Simulation summary

crystal  space group  functional  result  experiment
Sr3Fe2Si3O12  Ia-3d  r²SCAN  calculated electronic band gap 1.8 eV  -
tetragonal CuZnAsSe4  I-4  r2SCAN+rVV10  volume 23 Å^3/atom  -
HfMo2  P63/mmc  GGA-PBE  D_calc 11.30 g/cc; E_coh 6.49 eV/atom; electronic density of states at the Fermi level N(EF) 0.58 per eV per atom  HfMo2 (phase not stated): density 11.5 g/cm³ (approximate)
tetragonal titanium nickel indium antimonide Ti2Ni2InSb  P-4m2  GGA-PBE  calculated direct band gap 0.32 eV  -
tetragonal Rb2PdI2Br4  I4/mmm  HSE  calculated electronic band gap 0.6 eV  -
TbNi2Sb2  I4/mmm  r²SCAN  volume 19 Å^3/atom  -
monoclinic Lu4P2S3  Cm  r²SCAN  B0 69 GPa  -
monoclinic lithium metavanadate  C2/m  r2SCAN+rVV10  D_calc 2.67 g/cc; E_coh 5.55 eV/atom  LiVO3 (monoclinic, C2/c): density 3.0005 g/cm³